First-principles data

Within LDA, a C-on-N substitution (CN) (site 1 of 3) in rhombohedral Sc4YN5 (R-3m, no. 166) (1 of 15 replaced) (remark: doubtful: it includes the strain energy of another functional's geometry) is found to have a substitution energy E_sub of 4.90 eV.